DFT results

Formula, Symmetry, Case, Method, Remark, Result
alpha-V2O5, Pmmn, "C on O's site, site 2a at 0.25 0.25 0.01", r2SCAN+rVV10 with HSE06 band edges, further charges may be stable, transition level (+4/+3) above Ev 1.65 eV; transition level (+4/+3) below Ec 1.61 eV
Na4CdU3N8, R-3m, In on Cd's site, r2SCAN with HSE06 band edges, further charges may be stable, 0–0 transition energy for hole capture starting from charge state 0 1.92 eV; Franck–Condon relaxation energy on hole trapping by the 0 charge state 0.39 eV; average phonon energy for hole capture in charge state 0 74 meV; Huang–Rhys factor (lower bound) for hole capture in the 0 charge state 5.2; classical nonradiative hole-trapping barrier (defect charge 0 before capture) 1.52 eV; photoluminescence peak energy for radiative recombination of a valence-band hole with the defect in charge state 0 1.53 eV
CaZn2Al2, I4/mmm, "(001) surface, ending in half a plane of Ca over Zn", r²SCAN, -, surface energy 1.4 J/m^2
PrSiP3(010) surface, Pna21, "P-terminated, with Si2P beneath, from the bulk band edges", HSE06, 4f levels left out, EA 4.9 eV